Computed values

Task: estimate the r2SCAN meta-GGA result for Th3SbN3 (C2/m).
Answer: energy of formation -1.82 eV per atom

Q: What does r2SCAN meta-GGA give for FeNiSb6 (C2/m)?
A: The energy of formation is -0.08 eV per atom.

Task: estimate the r2SCAN meta-GGA result for Au4Al3 (I4/mmm).
Answer: energy of formation -0.28 eV per atom

Task: estimate the HSEsol result for Li3I2Br (Cmc21).
Answer: energy of formation -1.46 eV per atom

Task: estimate the r2SCAN meta-GGA result for Pt3Ag (R-3m).
Answer: energy of formation -0.03 eV per atom

Q: What does r2SCAN meta-GGA give for BaSiO3 (R-3m)?
A: The energy of formation is -2.99 eV per atom.
When BaSiO3 (P212121) is measured, the formation enthalpy is -1623.6 kJ/mol (298 K).

Q: What does HSEsol give for Ag4CuCd7In4Se15I (P1)?
A: The energy of formation is -0.59 eV per atom.

Q: What does r2SCAN+rVV10 give for In2Se (R-3m)?
A: The energy of formation is -0.35 eV per atom.

Q: What does r2SCAN+rVV10 give for Sr4BeSb2Te2 (Pccm)?
A: The energy of formation is -1.40 eV per atom.

Q: What does r2SCAN meta-GGA give for Hf4Ta4GeSi8As3SeS3 (P4mm)?
A: The energy of formation is -0.79 eV per atom.

Q: What does r2SCAN meta-GGA give for PoO2 (Pbca)?
A: The energy of formation is -1.09 eV per atom.
Measurements on PoO2 (cubic, Fm-3m) find a formation enthalpy of -252 kJ/mol, or -0.871 eV/atom (298.15 K).

Task: estimate the r2SCAN meta-GGA result for CaSiO3 perovskite (I4/mcm).
Answer: energy of formation -3.08 eV per atom
Measurements on CaSiO3 (wollastonite-I) find a formation enthalpy of -1632 kJ/mol (298 K).

Task: estimate the r2SCAN meta-GGA result for Na5Ca7Co4N12 (Pm).
Answer: energy of formation -0.53 eV per atom

Q: What does HSE06 hybrid DFT give for GdLuGaAlO6 (I41/a)?
A: The energy of formation is -3.12 eV per atom.

Task: estimate the r2SCAN meta-GGA result for BaNb2O6 (P-31m).
Answer: energy of formation -3.10 eV per atom

Task: estimate the r2SCAN meta-GGA result for CoAlSi (F-43m).
Answer: energy of formation -0.33 eV per atom

Q: What does r2SCAN meta-GGA give for Hf2TiMo3C6 (P63/mcm)?
A: The energy of formation is -0.62 eV per atom.

Task: estimate the r2SCAN+rVV10 result for Ge2Te5 (R-3m).
Answer: energy of formation 0.02 eV per atom

Task: estimate the r2SCAN meta-GGA result for Ca2Pd3O5 (Cccm).
Answer: energy of formation -1.67 eV per atom

Q: What does HSEsol give for Ba6Bi6ICl29 (C2)?
A: The energy of formation is -1.71 eV per atom.

Task: estimate the r2SCAN meta-GGA result for HgW2Se2S2 (R-3m).
Answer: energy of formation -0.63 eV per atom

Q: What does r2SCAN+U give for Ba2Fe2GeO7 (P21)?
A: The energy of formation is -2.35 eV per atom.

Q: What does r2SCAN+rVV10 give for V2O5·3H2O (C2)?
A: The energy of formation is -1.65 eV per atom.

Task: estimate the r2SCAN meta-GGA result for CuNbWO6 (P-421m).
Answer: energy of formation -2.19 eV per atom